First-principles data

r²SCAN on HSE06 geometries gives Fe on Hf's site in monoclinic HfO2 [P21/c] (charge +2, spin 3, about C1 symmetry, nucleus: O with 1 Fe at 2.21 Å and 2 Hf at 2.22 to 2.26 Å, 2.21 Å from the atom with the most spin) (remark: a lower, rearranged state exists; in a test radical the isotropic part was over 25% off the all-electron value) an isotropic ¹⁷O hyperfine coupling a of -25.7 MHz and an axial ¹⁷O hyperfine coupling b (A∥ = a + 2b) of -18.0 MHz.